Computed values

Nb₆W₂Mo (space group C2/m) by DFT-r2SCAN -> width of the hyperbolic region 0.00 eV, average interband ε₂ between 800 and 2500 nm 31
YCu₆Ge₂ (space group P4/mmm) by DFT-r2SCAN -> width of the hyperbolic region 0.00 eV, average interband ε₂ between 800 and 2500 nm 34